Computed values

[PBEsol + Boltzmann transport with a constant relaxation time] ReYB4 (No. 55), DFT-r2SCAN optimised structure, c_0 < a_0 < b_0 (remark: the same calculation in r2SCAN missed its lab check on Hall coefficients for a constant mean free path; the mean Hall coefficient's sign depends on the scattering that is assumed): ordinary Hall coefficient R_0 at 295 K in a weak field parallel to a (negative for electron-like carriers) = -0.715 ×10⁻¹⁰ m³/C, initial slope dρ_H/dB of the ordinary Hall resistivity for B ∥ b at 295 K (negative if electron-like) = 0.481 ×10⁻¹⁰ m³/C, ordinary part of the weak-field Hall coefficient at 295 K for H//c (R_H < 0 if electron-like) = 0.047 ×10⁻¹⁰ m³/C, ordinary Hall coefficient R_0 in the weak-field limit at 295 K, averaged over directions (negative for electron-like carriers) = -0.062 ×10⁻¹⁰ m³/C
[HSE06 + Boltzmann transport with a constant relaxation time] IrScGe (No. 62), r2SCAN-relaxed structure, b < a < c (remark: the same calculation in r2SCAN missed its lab check on Hall coefficients for a constant mean free path; its Fermi surface is small, so slight doping could change this greatly; the mean Hall coefficient's sign depends on the scattering that is assumed): ordinary Hall coefficient R_0 at 295 K in a weak field parallel to a (negative for electron-like carriers) = 111 ×10⁻¹⁰ m³/C, initial slope dρ_H/dB of the ordinary Hall resistivity for B ∥ b at 295 K (negative if electron-like) = 75.7 ×10⁻¹⁰ m³/C, ordinary part of the weak-field Hall coefficient at 295 K for H//c (R_H < 0 if electron-like) = 4.95 ×10⁻¹⁰ m³/C, ordinary Hall coefficient R_0 in the weak-field limit at 295 K, averaged over directions (negative for electron-like carriers) = 63.9 ×10⁻¹⁰ m³/C
[r²SCAN + SOC + Boltzmann transport with a constant relaxation time] InAuLa (No. 189), r²SCAN geometry (remark: the same calculation in r2SCAN missed its lab check on Hall coefficients for a constant mean free path; so anisotropic that a polycrystal's value can lie far from the mean): ordinary Hall coefficient R_0 at 295 K in a weak field parallel to a (negative for electron-like carriers) = 3.36 ×10⁻¹⁰ m³/C, ordinary part of the weak-field Hall coefficient at 295 K for H//c (R_H < 0 if electron-like) = 20.8 ×10⁻¹⁰ m³/C, ordinary Hall coefficient R_0 in the weak-field limit at 295 K, averaged over directions (negative for electron-like carriers) = 9.17 ×10⁻¹⁰ m³/C
[r²SCAN + Boltzmann transport with a constant relaxation time] MgZn2-type Re2Zr, r²SCAN geometry (remark: this method missed its lab check on Hall coefficients for a constant mean free path): ordinary Hall coefficient R_0 at 295 K in a weak field parallel to a (negative for electron-like carriers) = -1.16 ×10⁻¹⁰ m³/C, ordinary part of the weak-field Hall coefficient at 295 K for H//c (R_H < 0 if electron-like) = 3.93 ×10⁻¹⁰ m³/C, ordinary Hall coefficient R_0 in the weak-field limit at 295 K, averaged over directions (negative for electron-like carriers) = 0.538 ×10⁻¹⁰ m³/C
[LAK + Boltzmann transport with a constant mean free path] LaRhZn (Pnma), r2SCAN structure, axes b < a < c (remark: the same calculation in r2SCAN missed its lab check; a component's sign depends on the scattering that is assumed; so anisotropic that a polycrystal's value can lie far from the mean): ordinary Hall coefficient R_0 at 295 K in a weak field parallel to a (negative for electron-like carriers) = -9.93 ×10⁻¹⁰ m³/C, initial slope dρ_H/dB of the ordinary Hall resistivity for B ∥ b at 295 K (negative if electron-like) = -2.52 ×10⁻¹⁰ m³/C, ordinary part of the weak-field Hall coefficient at 295 K for H//c (R_H < 0 if electron-like) = -1.15 ×10⁻¹⁰ m³/C, ordinary Hall coefficient R_0 in the weak-field limit at 295 K, averaged over directions (negative for electron-like carriers) = -4.53 ×10⁻¹⁰ m³/C
[r²SCAN + SOC + Boltzmann transport with a constant mean free path] SnRhLu (No. 189), r²SCAN geometry (remark: the same calculation in r2SCAN missed its lab check): ordinary Hall coefficient R_0 at 295 K in a weak field parallel to a (negative for electron-like carriers) = 1.03 ×10⁻¹⁰ m³/C, ordinary part of the weak-field Hall coefficient at 295 K for H//c (R_H < 0 if electron-like) = 7.43 ×10⁻¹⁰ m³/C, ordinary Hall coefficient R_0 in the weak-field limit at 295 K, averaged over directions (negative for electron-like carriers) = 3.17 ×10⁻¹⁰ m³/C
[r²SCAN + Boltzmann transport with a constant mean free path] Sn4Rh (No. 142), r²SCAN geometry (remark: this method missed its lab check; a component's sign depends on the scattering that is assumed; the bands' parts of the mean Hall coefficient nearly cancel, so unequal scattering could change even its sign): ordinary Hall coefficient R_0 at 295 K in a weak field parallel to a (negative for electron-like carriers) = 2.05 ×10⁻¹⁰ m³/C, ordinary part of the weak-field Hall coefficient at 295 K for H//c (R_H < 0 if electron-like) = -2.04 ×10⁻¹⁰ m³/C, ordinary Hall coefficient R_0 in the weak-field limit at 295 K, averaged over directions (negative for electron-like carriers) = 0.687 ×10⁻¹⁰ m³/C
[HSE06 + Boltzmann transport with a constant relaxation time] LuAu3Al7 (R-3c), r2SCAN structure (remark: the same calculation in r2SCAN missed its lab check on Hall coefficients for a constant mean free path; so anisotropic that a polycrystal's value can lie far from the mean): ordinary Hall coefficient R_0 at 295 K in a weak field parallel to a (negative for electron-like carriers) = 8.47 ×10⁻¹⁰ m³/C, ordinary part of the weak-field Hall coefficient at 295 K for H//c (R_H < 0 if electron-like) = 0.666 ×10⁻¹⁰ m³/C, ordinary Hall coefficient R_0 in the weak-field limit at 295 K, averaged over directions (negative for electron-like carriers) = 5.87 ×10⁻¹⁰ m³/C
[r²SCAN + Boltzmann transport with a constant relaxation time] A15 Nb3Pt (Pm-3n), r2SCAN structure (remark: this method missed its lab check on Hall coefficients for a constant mean free path; the lattice has imaginary phonons at 295 K in one or more functionals; the mean Hall coefficient's sign depends on the scattering that is assumed): ordinary Hall effect (OHE) coefficient at 295 K (weak field, negative for electrons) = 3.35 ×10⁻¹⁰ m³/C
[HSE06 + Boltzmann transport with a constant relaxation time] parkerite-type Bi2Ni3Se2, crystal structure from r²SCAN, lattice constants ordered c < b < a (remark: the same calculation in r2SCAN missed its lab check on Hall coefficients for a constant mean free path): ordinary Hall coefficient R_0 in the weak-field limit at 295 K, averaged over directions (negative for electron-like carriers) = 3.39 ×10⁻¹⁰ m³/C
[PBEsol + Boltzmann transport with electron-phonon scattering] LuPb3 (Pm-3m) (remark: the same calculation in r2SCAN missed its lab check on Hall coefficients for a constant mean free path): ordinary Hall effect (OHE) coefficient at 295 K (weak field, negative for electrons) = 1.11 ×10⁻¹⁰ m³/C, lattice-scattering-limited Hall mobility at 295 K = 4.3 cm²/(V s)
[r²SCAN + SOC + Boltzmann transport with a constant mean free path] YIr2Si2 (I4/mmm), r2SCAN structure (remark: the same calculation in r2SCAN missed its lab check): ordinary Hall coefficient R_0 at 295 K in a weak field parallel to a (negative for electron-like carriers) = 4.12 ×10⁻¹⁰ m³/C, ordinary part of the weak-field Hall coefficient at 295 K for H//c (R_H < 0 if electron-like) = 2.50 ×10⁻¹⁰ m³/C, ordinary Hall coefficient R_0 in the weak-field limit at 295 K, averaged over directions (negative for electron-like carriers) = 3.58 ×10⁻¹⁰ m³/C
[HSE06 + Boltzmann transport with a constant mean free path] Nb3AsTe3 (P63/m), r2SCAN structure (remark: the same calculation in r2SCAN missed its lab check; so anisotropic that a polycrystal's value can lie far from the mean): ordinary Hall coefficient R_0 at 295 K in a weak field parallel to a (negative for electron-like carriers) = -13.9 ×10⁻¹⁰ m³/C, ordinary part of the weak-field Hall coefficient at 295 K for H//c (R_H < 0 if electron-like) = -33.5 ×10⁻¹⁰ m³/C, ordinary Hall coefficient R_0 in the weak-field limit at 295 K, averaged over directions (negative for electron-like carriers) = -20.4 ×10⁻¹⁰ m³/C
[r²SCAN + SOC + Boltzmann transport with a constant relaxation time] Os8Y3B6 (No. 69), r²SCAN geometry, a < b < c setting (remark: the same calculation in r2SCAN missed its lab check on Hall coefficients for a constant mean free path): ordinary Hall coefficient R_0 at 295 K in a weak field parallel to a (negative for electron-like carriers) = 5.71 ×10⁻¹⁰ m³/C, initial slope dρ_H/dB of the ordinary Hall resistivity for B ∥ b at 295 K (negative if electron-like) = 7.65 ×10⁻¹⁰ m³/C, ordinary part of the weak-field Hall coefficient at 295 K for H//c (R_H < 0 if electron-like) = -3.44 ×10⁻¹⁰ m³/C, ordinary Hall coefficient R_0 in the weak-field limit at 295 K, averaged over directions (negative for electron-like carriers) = 3.31 ×10⁻¹⁰ m³/C
[r²SCAN + SOC + Boltzmann transport with a constant mean free path] NiTaP2 (No. 62), r2SCAN-relaxed structure, b < a < c (remark: the same calculation in r2SCAN missed its lab check): ordinary Hall coefficient R_0 at 295 K in a weak field parallel to a (negative for electron-like carriers) = 10.8 ×10⁻¹⁰ m³/C, initial slope dρ_H/dB of the ordinary Hall resistivity for B ∥ b at 295 K (negative if electron-like) = 5.05 ×10⁻¹⁰ m³/C, ordinary part of the weak-field Hall coefficient at 295 K for H//c (R_H < 0 if electron-like) = 2.59 ×10⁻¹⁰ m³/C, ordinary Hall coefficient R_0 in the weak-field limit at 295 K, averaged over directions (negative for electron-like carriers) = 6.15 ×10⁻¹⁰ m³/C
[HSE06 + Boltzmann transport with a constant relaxation time] SnRhLa (No. 189), r²SCAN geometry (remark: the same calculation in r2SCAN missed its lab check on Hall coefficients for a constant mean free path): ordinary Hall coefficient R_0 at 295 K in a weak field parallel to a (negative for electron-like carriers) = -2.23 ×10⁻¹⁰ m³/C, ordinary part of the weak-field Hall coefficient at 295 K for H//c (R_H < 0 if electron-like) = 7.66 ×10⁻¹⁰ m³/C, ordinary Hall coefficient R_0 in the weak-field limit at 295 K, averaged over directions (negative for electron-like carriers) = 1.07 ×10⁻¹⁰ m³/C
[r²SCAN + Boltzmann transport with a constant relaxation time] Sr2LiGe3 (No. 58), DFT-r2SCAN optimised structure, c_0 < a_0 < b_0 (remark: this method missed its lab check on Hall coefficients for a constant mean free path; so anisotropic that a polycrystal's value can lie far from the mean; numerically unsure, as it hardly conducts in one direction): ordinary Hall coefficient R_0 at 295 K in a weak field parallel to a (negative for electron-like carriers) = 8.68 ×10⁻¹⁰ m³/C, initial slope dρ_H/dB of the ordinary Hall resistivity for B ∥ b at 295 K (negative if electron-like) = 15.6 ×10⁻¹⁰ m³/C, ordinary part of the weak-field Hall coefficient at 295 K for H//c (R_H < 0 if electron-like) = 29.5 ×10⁻¹⁰ m³/C, ordinary Hall coefficient R_0 in the weak-field limit at 295 K, averaged over directions (negative for electron-like carriers) = 17.9 ×10⁻¹⁰ m³/C
[HSE06 + Boltzmann transport with a constant mean free path] B2 MgLu (No. 221), r²SCAN geometry (remark: the same calculation in r2SCAN missed its lab check; the mean Hall coefficient's sign depends on the scattering that is assumed): ordinary Hall effect (OHE) coefficient at 295 K (weak field, negative for electrons) = -0.117 ×10⁻¹⁰ m³/C
[r²SCAN + Boltzmann transport with electron-phonon scattering] B2 AlPd (No. 221) (remark: this method missed its lab check on Hall coefficients for a constant mean free path): ordinary Hall effect (OHE) coefficient at 295 K (weak field, negative for electrons) = 0.241 ×10⁻¹⁰ m³/C, lattice-scattering-limited Hall mobility at 295 K = 3.3 cm²/(V s)
[r²SCAN + SOC + Boltzmann transport with a constant mean free path] B2 CuY, r²SCAN geometry (remark: the same calculation in r2SCAN missed its lab check): ordinary Hall effect (OHE) coefficient at 295 K (weak field, negative for electrons) = 1.18 ×10⁻¹⁰ m³/C
[PBEsol + Boltzmann transport with a constant relaxation time] LuB12 (No. 225), r²SCAN geometry (remark: the same calculation in r2SCAN missed its lab check on Hall coefficients for a constant mean free path): ordinary Hall effect (OHE) coefficient at 295 K (weak field, negative for electrons) = -4.45 ×10⁻¹⁰ m³/C
[HSE06 + Boltzmann transport with a constant relaxation time] Au2Nb (No. 191), r²SCAN geometry (remark: the same calculation in r2SCAN missed its lab check on Hall coefficients for a constant mean free path; the lattice has imaginary phonons at 295 K in one or more functionals; a component's sign depends on the scattering that is assumed; so anisotropic that a polycrystal's value can lie far from the mean): ordinary Hall coefficient R_0 at 295 K in a weak field parallel to a (negative for electron-like carriers) = 1.15 ×10⁻¹⁰ m³/C, ordinary part of the weak-field Hall coefficient at 295 K for H//c (R_H < 0 if electron-like) = 25.4 ×10⁻¹⁰ m³/C, ordinary Hall coefficient R_0 in the weak-field limit at 295 K, averaged over directions (negative for electron-like carriers) = 9.23 ×10⁻¹⁰ m³/C
[r²SCAN + SOC + Boltzmann transport with a constant mean free path] BaPd2Sb2 (P4/nmm), r2SCAN structure (remark: the same calculation in r2SCAN missed its lab check; so anisotropic that a polycrystal's value can lie far from the mean): ordinary Hall coefficient R_0 at 295 K in a weak field parallel to a (negative for electron-like carriers) = -1.30 ×10⁻¹⁰ m³/C, ordinary part of the weak-field Hall coefficient at 295 K for H//c (R_H < 0 if electron-like) = -1.57 ×10⁻¹⁰ m³/C, ordinary Hall coefficient R_0 in the weak-field limit at 295 K, averaged over directions (negative for electron-like carriers) = -1.39 ×10⁻¹⁰ m³/C
[LAK + Boltzmann transport with a constant mean free path] Al2BaSi2 (No. 63), r²SCAN meta-GGA geometry, axes labelled b, c, a from longest to shortest (remark: the same calculation in r2SCAN missed its lab check): ordinary Hall coefficient R_0 at 295 K in a weak field parallel to a (negative for electron-like carriers) = 0.853 ×10⁻¹⁰ m³/C, initial slope dρ_H/dB of the ordinary Hall resistivity for B ∥ b at 295 K (negative if electron-like) = -27.0 ×10⁻¹⁰ m³/C, ordinary part of the weak-field Hall coefficient at 295 K for H//c (R_H < 0 if electron-like) = -11.2 ×10⁻¹⁰ m³/C, ordinary Hall coefficient R_0 in the weak-field limit at 295 K, averaged over directions (negative for electron-like carriers) = -12.5 ×10⁻¹⁰ m³/C